Calculations on orthorhombic BaZrTe6 (space group Amm2, No. 38) with PBE+D3(BJ) yield a lattice constant a of 4.307 angstrom, a cell length b of 4.325 angstrom and a c-axis length of 26.02 angstrom.
With DFT (PBEsol), we obtain for monoclinic Sr3Ca4 (space group Cm, No. 8) a volume of 45 Å³ per atom.
Calculations on AlGaP2O8 (space group C2) with WC (remark: doubtful: it includes the strain energy of another functional's geometry) yield a formation energy per atom of -2.4 eV per atom.
Calculations on a sheet of H2NiO2 (space group P-3m1) (2 layers) with HSE03 yield a total magnetic moment per atom of 0.4 μB/atom.
With DFT (PBE), we obtain for trigonal Mg5ZnO6 (space group P31m, No. 157) a computed bandgap energy of 2.9 eV.
Calculations on the (11-20) face of rhombohedral ordered Ga0.6Al0.4Sb (space group R3m, No. 160) (film 4.4 angstroms in thickness) with DFT (PBE) yield an EA of 3.8 eV.
With DFT (PBEsol), we obtain for a freestanding sheet of rhombohedral Nb3MoS8 (space group R3m, No. 160) (2 ML) an electronic DOS in a window of about ±0.2 eV centered on the Fermi energy of 0.649 states/eV per atom.
Calculations on the (100) face of tetragonal BaMnGe (space group P4/nmm, No. 129) (film 3.9 angstroms in thickness) with DFT (LDA) (remark: doubtful: this method may have relaxed the cell to another structure than the given one) yield a WF of 3.7 eV.
Calculations on tetragonal Pd2Ga9Pb (space group P4/m, No. 83) (distant dopant pair) with r2SCAN+rVV10 yield an electronic DOS in a window of about ±0.4 eV centered on the Fermi energy of 0.270 states/eV per atom and a defect pairing energy (negative when pairing is favourable) of 0.240 eV.
With PET-OMat-S (machine-learned potential), we obtain for monoclinic ordered AlAs0.5P0.5 (space group Cm, No. 8) a volume of 22 Å³ per atom.
Calculations on the (11-20) surface of nickeline (NiAs) (space group P63/mmc) (5.5 Å film) with DFT (PBE) yield a WF of 4.8 eV.
With DFT (PBEsol), we obtain for Al substituting for Si in Mg2HfSiAs4 (space group I-4) (1 in 4) a lattice constant a of 5.895 angstrom, a c-axis length of 11.75 angstrom, a doped-site bond distance d_avg, averaged over the 4 nearest neighbours of 2.455 angstrom and a lattice volume change on a per-atom basis of 0.650 %.